Calculated properties

## As1 Bi1 Ni2(11-20) surface in P-6m2, 3.8 Å film
GGA-PBEsol results
surface energy: 0.63 J/m2

## Al2 As1 Sb1(11-20) surface in R3m, 6.3 Å film
GGA-PBEsol results
remark: doubtful: it includes the strain energy of another functional's geometry
surface energy: 0.69 J/m2

## epsilon-Fe(0001) surface, 5.8 Å film
PET-MAD-S 1.6 (machine-learned potential) results
surface energy: 3.28 J/m2
measured: Fe (δ, Im-3m): mean surface energy = 2.08 J/m² (at the melting point)

## La2CdSi in Amm2, (010) surface, 9.1 Å film
LDA results
remark: doubtful: it includes the strain energy of another functional's geometry
surface energy: 1.09 J/m2

## Al1 Ge1 Na1(100) surface in P4/nmm, 12.4 Å film
GGA-PBEsol results
surface energy: 0.61 J/m2

## Co1 W1(11-20) surface in P-6m2, 4.0 Å film
GGA-PBEsol results
surface energy: 3.04 J/m2

## InGaAlSb3 in P3m1, (11-20) surface, 4.4 Å film
PBE+D3 results
remark: doubtful: it includes the strain energy of another functional's geometry
surface energy: 0.52 J/m2

## ilmenite-type LiAsO3(11-20) surface in R-3, 7.2 Å film
CHGNet 0.3.0 (machine-learned potential) results
surface energy: 0.64 J/m2

## Ge4 S1 Sn1 Te4(010) surface in Cm, 6.3 Å film
WC results
remark: doubtful: it includes the strain energy of another functional's geometry
surface energy: 0.42 J/m2

## hexagonal La2O3(0001) surface, 12.4 Å film
PBE+D3(BJ) results
remark: doubtful: it includes the strain energy of another functional's geometry
surface energy: 0.97 J/m2

## As1 Si1 Ta1(100) surface in P4/nmm, 5.2 Å film
LDA results
remark: doubtful: it includes the strain energy of another functional's geometry
surface energy: 2.34 J/m2

## tetragonal HfO2(101) surface, 11.7 Å film
MACE-MPA-0 (machine-learned potential) results
surface energy: 1.01 J/m2

## Ga2 N5 Sc3(110) surface in I4/mmm, 4.4 Å film
PET-OMat-S (machine-learned potential) results
surface energy: 0.91 J/m2

## CuTiGe in Cmcm, (100) surface, 3.8 Å film
GGA-PBEsol results
remark: doubtful: it includes the strain energy of another functional's geometry
surface energy: 1.93 J/m2

## Ge2 Pb1 Si1(11-20) surface in P3m1, 8.3 Å film
LDA results
surface energy: 0.86 J/m2

## vacancy-ordered double perovskite Cs2SnI6(111) surface, 20.0 Å film
GGA-PBEsol results
surface energy: 0.06 J/m2

## Ge3 Pb1 Si2(100) surface in I-4m2, 6.2 Å film
GGA-PBE results
surface energy: 0.66 J/m2

## cuprite Cu2O(111) surface, 5.0 Å film
PET-OMat-S+D3(BJ) (machine-learned potential) results
surface energy: 1.19 J/m2

## rutile VO2 in P42/mnm, (100) surface, 9.1 Å film
vdW-DF2 results
remark: doubtful: it includes the strain energy of another functional's geometry
surface energy: 0.72 J/m2

## In1 Sc2(10-10) surface in P6_3/mmc, 8.6 Å film
GGA-PBEsol results
surface energy: 1.42 J/m2

## Ru1 Se1 Te1(100) surface in Pmn2_1, 9.9 Å film
PET-OMAD-S (machine-learned potential) results
surface energy: 1.17 J/m2

## Nb1 O4 Y1(100) surface in P2_1, 15.3 Å film
r²SCAN results
surface energy: 1.10 J/m2

## As1 Ga1 In1 Sb1(11-20) surface in R3m, 4.4 Å film
GGA-PBE results
surface energy: 0.35 J/m2

## Ag1 Co1(10-10) surface in R-3m, 4.7 Å film
LDA results
remark: doubtful: it includes the strain energy of another functional's geometry
surface energy: 1.64 J/m2